DFT results

1. Ti₂Co₃Ni₃ (Pmmm, #47): DFT (r2SCAN) modulus of rigidity 109 GPa, tensile modulus 277 GPa